Calculated properties

r2SCAN run on Ba2NF (space group R-3m) finished: hole polaron level above the VBM = 0.91 eV, self-trapped hole (STH) binding energy = 0.37 eV, energy barrier for small-polaron hopping of holes = 0.05 eV
r2SCAN run on Hf5ZrN3 (space group C2/m) finished: particle elongation (Gibbs–Wulff construction) = 1.04, flatness of the minimum-surface-energy crystal shape = 1.006, ⟨γ⟩_Wulff = 2.17 J/m^2, energy of formation for a particle 5 nanometres in size = -1.083 eV atom⁻¹, sphericity of the Wulff shape = 0.93
RPBE run on VCo2Ga4 (space group R-3m), (01-15) face finished: RPBE adsorption energy of C = 2.59 eV
r2SCAN run on Ca5Cu2N4 (space group P4/ncc) finished: ΔE for the lowest-energy site swap of two unlike atoms = 2.34 eV
r2SCAN run on TbNi2P2 (space group I4/mmm), (103) surface, no spin finished: E_vac − E_F = 3.94 eV
HSE06 run on ordered MgGeAs1.5P0.5 (space group C2) finished: theoretical smallest valence-to-conduction band separation at the same k-point = 1.83 eV, theoretical fundamental gap including spin–orbit effects = 1.78 eV
r2SCAN, over all directions run on GaS (space group R-3m) finished: CBM effective mass = 0.40 m0
G0W0 from r2SCAN (with r2SCAN's spin-orbit coupling added) run on ordered Mg0.5Cd0.5SiP2 (space group I-4) finished: theoretical minimum direct band gap (G0W0+SOC) = 2.30 eV, theoretical E_g,dir − E_g (G0W0+SOC) = 0.00 eV
r2SCAN+rVV10 run on NaSbBr4 (space group P2/c), neutral Br vacancy defect (VBr), μ_Br at the Br-rich limit finished: E_f = 2.15 eV
r2SCAN run on Mn3CoP4 (space group Pm) finished: magnetization M = 0.00 μB per atom
r2SCAN run on Fe3CoNi6 (space group P21/m), (010) face finished: fluorine adsorption energy calculated with the r²SCAN functional = -0.411 eV
HSE06 run on NiGa2Te4 (space group P-3m1) finished: theoretical smallest valence-to-conduction band separation at the same k-point = 0.94 eV